AuPd3In2 (Amm2, no. 38)
functional: DFT-PBEsol
remark: without LO-TO splitting
highest Γ-point phonon frequency: 185 1/cm

AgMg2AlSe4 (I-42m, no. 121)
functional: DFT-r2SCAN
remark: without LO-TO splitting
highest Γ-point phonon frequency: 357 1/cm

Li4OBr2 (I4/mmm)
functional: PET-MAD-S 1.6 (machine-learned potential)
remark: without LO-TO splitting
highest Γ-point phonon frequency: 532 1/cm

BaZn2MgSi2O8 (P-3)
functional: SevenNet-l3i5 (machine-learned potential)
remark: without LO-TO splitting
highest Γ-point phonon frequency: 918 1/cm

YScIn2N4 (P4/mmm)
functional: DFT (LDA)
remark: without LO-TO splitting
highest Γ-point phonon frequency: 494 1/cm

Mg2Rh3In (Cmmm, no. 65), -1.5% uniaxial strain parallel to [100]
functional: PET-OMat-S (machine-learned potential)
remark: without LO-TO splitting
highest Γ-point phonon frequency: 297 1/cm

Ca2AuPd (P4/mmm, no. 123)
functional: PET-OMAD-S (machine-learned potential)
remark: without LO-TO splitting
highest Γ-point phonon frequency: 206 1/cm

Cu2Ga2Se3S (C2), at 1 GPa
functional: DFT-HSE06
remark: without LO-TO splitting
highest Γ-point phonon frequency: 342 1/cm

TiRu2IrAl2 (Cmmm, no. 65)
functional: PET-OMat-S (machine-learned potential)
remark: without LO-TO splitting
highest Γ-point phonon frequency: 348 1/cm

IrPdCuGa (F-43m, no. 216)
functional: PET-OMat-S (machine-learned potential)
remark: without LO-TO splitting
highest Γ-point phonon frequency: 206 1/cm

Ca2Rh3Ni (R-3m, no. 166), -1% uniaxial strain parallel to [1-100]
functional: PET-OMat-S (machine-learned potential)
remark: without LO-TO splitting
highest Γ-point phonon frequency: 255 1/cm

CsKPdO2 (C2/m)
functional: MACE-MPA-0 (machine-learned potential)
remark: without LO-TO splitting
highest Γ-point phonon frequency: 429 1/cm

PbSn (R-3m, no. 166)
functional: DFT-PBEsol
remark: without LO-TO splitting
highest Γ-point phonon frequency: 161 1/cm

Nb4WCr (P4/mmm, no. 123)
functional: SevenNet-l3i5 (machine-learned potential)
remark: without LO-TO splitting
highest Γ-point phonon frequency: 241 1/cm

ordered In0.75Ga0.25As (Pmm2, no. 25)
functional: DFT-PBEsol
remark: without LO-TO splitting
highest Γ-point phonon frequency: 241 1/cm

Nb2MoO8 (P1, no. 1), under biaxial strain of +0.8% in the (001) plane
functional: DFT-r2SCAN
remark: without LO-TO splitting
highest Γ-point phonon frequency: 957 1/cm